DFT results

Calculations on CClN (R3m) with rVV10 yield a lowest optical phonon at the zone centre (negative if imaginary) of 136.2 cm⁻¹.
Calculations on 6H-SiC (+0.75% shear strain between [1-100] and [11-20]) with r2SCAN meta-GGA yield a theoretical smallest direct gap of 3.533 eV. Measurements on unstrained SiC (cubic, F-43m) find a smallest direct gap of 6.0 eV (300 K).
Calculations on Cs3SbBr6 (Fm-3m) with GGA-PBEsol yield an energy of formation of -1.44 eV per atom.
With PBEsol+DMFT, we obtain for CaVO2 (C2/m) a theoretical band gap of 2.90 eV.